DFT results

Within r²SCAN+rVV10 with HSE06 band edges, Fm-3m K2SiF6(110) on Fd-3m Si(110) is found to have an E_v(film) - E_v(substrate) of -6.43 eV and an E_c(film) - E_c(substrate) of 2.65 eV.